DFT results

According to ωB97X-D3(BJ), the protolytic ligand substitution of IrCl3(g) with HN(CH3)2(g) that produces Ir(N(CH3)2)Cl2(g) and releases HCl(g) has a d(Ir-Cl) for the reacting bond of reactant 1 of 2.18 angstrom, a BO_Mayer(Ir–Cl) of the reacting bond in reactant 1 of 1.14, a Hirshfeld charge of Ir in the first reactant of 0.28 e, a second reactant's reacting H–N bond length of 1.01 angstrom and a Mayer bond order (MBO) of the reactive H–N bond in the second reactant of 0.98.